Calculated properties

PdNi2Si4 [R-3m] | MACE-MPA-0 (machine-learned potential) | bulk modulus: 158 GPa
SnGe11Si2 [R3m] | HSE06 | calculated band gap: 0.43 eV
Hf1 N6 Y5 [#12], at a pressure of 5 GPa | MS0 | calculated band gap: 0.00 eV
Au5 Os2 Si1 [#55] | MS0 (remark: doubtful: it includes the strain energy of another functional's geometry) | formation energy: 0.36 eV/atom